First-principles data

reaction Mo(PhEt)* + O* → Mo* + cyclo[C(CH2CH3)(O)CHCHCHCHCH]* on Mo(110), PhEt: ethylbenzene by optB88-vdW//rev-vdW-DF2 (remark: the same calculation in rev-vdW-DF2 missed its lab check; the saddle is only one stage's, and another may be higher; the barrier may be far too high, as the path may not begin at the reactant's lowest pose; DFT didn't follow the whole path) => activation barrier with respect to the separately adsorbed reactants 2.85 eV
planar-constrained hexagonal h-AlN with 8.33% of the cations replaced by La, clamped to the wurtzite phase's (0001) plane at -2% biaxial strain, one quasi-random Al44La4N48 cell by HSE06 on r2SCAN+rVV10 geometries (remark: this method missed its lab check) => calculated band gap E$_g$ (counting any defect levels) 3.50 eV
4H-SiC, Mg substitutional on Si, on the quasi-cubic site of Si, net spin 1 μB at charge -1 and 0 μB at charge -2 by HSE06 => E(1-/2-) - E$_{VBM}$ 1.15 eV, E$_{CBM}$ - E(1-/2-) 1.99 eV
α-quartz SiO2(0001) with 9.7 geminal silanols per nm², recoil ejection of OH from the surface, kick along the outward normal to the group OH as a whole, which has 1 O-Si bond to the surface and whose O lies 0.01 Å below the highest atom, 1.44 nm² cell at 0 K by r2SCAN+rVV10 on r2SCAN geometries (remark: not checked against measurements) => frozen-fragment dissociation energy for loss of neutral OH 6.45 eV
the transition state of the gas-phase reaction Ru(C2H5)Cp(CO)2 + SiCl(OSiH3)3 → RuCpCl(CO)2 + Si(OSiH3)3(CH2CH3), singlet path, step 2 of 2; second reactant: a molecular model of a chloride; surface modeled: silica by ωB97X-D3(BJ) => Si–C distance (bond formed in the reaction) 1.88 angstrom, Mayer bond order of the new Si–C bond made by the reaction 1.02
SiHCl(ads) → SiCl(ads) + H(ads) on TiSi(210) (Si termination, b < c < a setting) by r2SCAN+rVV10//rev-vdW-DF2 (remark: not checked against measurements) => Δ$_r$E for separately adsorbed species 0.26 eV
amorphous In-Ga-Zn oxide (In:Ga:Zn = 2:3:1), Ga atom (bonded to 4 O; 2.76 Å from the defect) at interstitial H (charge -1; as H on metal; nearest metals Ga at 1.8 Å, In at 2.0 Å, Ga at 2.8 Å, Ga at 3.0 Å and Ga at 3.2 Å) by HSE06 on r2SCAN geometries (remark: such values missed their lab check; a learned potential made the glass; usually not the lowest form at this charge) => nuclear quadrupole coupling constant C_Q of ⁷¹Ga 19.6 MHz
amorphous In-Ga oxide (In:Ga = 3:1), O vacancy (charge +1; the missing O was bonded to 3 In and 1 Ga; nearest metals Ga at 1.8 Å, In at 2.3 Å, In at 2.4 Å, In at 3.2 Å and In at 3.7 Å) by HSE06 (remark: not checked against measurements; a learned potential made the glass; it may ionize in a larger cell) => energy with respect to the mean of the two adjacent charge states (positive means this state is never stable) 0.82 eV
amorphous HfO2 with 6.7 OH per nm², reaction SiMe3(NHSiMe3) → SiMe3* + NHSiMe3* (SiMe3(NHSiMe3) = hexamethyldisilazane), 1.19 nm² cell, gas at 10 Pa by transition-state theory on optB88-vdW//r2SCAN+rVV10 (remark: r2SCAN+rVV10 missed its lab check on sticking probabilities; one patch of a glass that a learned potential made; with estimated vibrations) => common logarithm of the forward reaction rate coefficient (per second, from the adsorbed state) at 250 °C -1.2
alpha-Al$_2$O$_3$ (R$\bar{3}$c), complex of a Si substitutional on Al and an O-site vacancy, charge -1, atom: Si with 2 O at 1.84 to 1.87 Å and 1 Al at 2.34 Å, part of the defect by r²SCAN => net Bader charge on Si in the ground state 0.26 e
S diffusion along the Σ9 (221)[1$\bar{1}$0] STGB in fcc Cu by RPBE (remark: the same calculation in r2SCAN missed its lab check) => segregation energy referenced to the solute's lowest-energy site in bulk Cu (negative values favor segregation) -0.60 eV
isolated neutral Al–Cs atom pair, lowest electronic state found, head-on collision, by centre-of-mass energy by scalar-relativistic MP2 (remark: not checked against measurements) => minimum interatomic separation R$_{min}$ in a collision at 1 eV 2.447 angstrom, minimum interatomic separation R$_{min}$ in a collision at 3 eV 2.159 angstrom, minimum interatomic separation R$_{min}$ in a collision at 10 eV 1.791 angstrom, minimum interatomic separation R$_{min}$ in a collision at 30 eV 1.462 angstrom, minimum interatomic separation R$_{min}$ in a collision at 100 eV 1.097 angstrom, minimum interatomic separation R$_{min}$ in a collision at 300 eV 0.806 angstrom
Ti$_3$AlC(001)/monoclinic HfO$_2$(001)/Ti$_3$AlC(001), Ti atom (bonded to 1 C at 2.13 Å, 1 O at 2.41 Å and 4 Al at 2.76 to 3.10 Å; bonded to the added O; in the electrode's outer plane) at interstitial O (2.1 Å into the monoclinic HfO2(001) from the electrode's outer plane) in a stack by PBEsol ΔSCF on r2SCAN geometries (remark: atoms' shifts narrowly missed their lab check; one small model of the interface; includes a wider rearrangement of the stack; the stack's own moments are left out) => titanium 2p3/2 photoelectron binding energy E$_b$ below the Fermi level, calibrated to one experimental reference line 454.80 eV, shift in the titanium 2p binding energy from its average in the interior of the electrode in the structure without the defect 0.21 eV, initial-state component of the Ti 2p binding-energy shift, referenced to the average peak position inside the electrode in the defect-free structure 0.47 eV, total minus initial-state Ti 2p core-level shift, both measured from the mean line inside the electrode in the defect-free model -0.26 eV
the gas-phase dissociative electron attachment e⁻ + AlCl3(py) → AlCl2(py)⁻ (as loosely held pieces) + Cl, py: pyridine by ωB97M-V//ωB97X-D3(BJ) (remark: not checked against measurements; a ground state's spin is unsure) => thermodynamic threshold energy at 0 K 3.93 eV
the reaction SiClI* → SiCl* + I* on Si-terminated tetragonal MoSi2(112) by harmonic transition-state theory on optB88-vdW//rev-vdW-DF2 (remark: the same calculation in rev-vdW-DF2 missed its lab check on barriers) => base-10 logarithm of the forward reaction rate constant in s⁻¹ at 200 °C 11.5, base-10 logarithm of the forward reaction rate constant in s⁻¹ at 300 °C 11.6, base-10 logarithm of the forward reaction rate constant in s⁻¹ at 400 °C 11.7
splitting of CCHCHCHCCHCHC* into co-products CCHCHCHC* and CHCHC* on the (111) face of rhodium by r2SCAN+rVV10//rev-vdW-DF2 (remark: not checked against measurements; the slab's lower magnetic state isn't used) => Δ$_r$E for separately adsorbed species 0.16 eV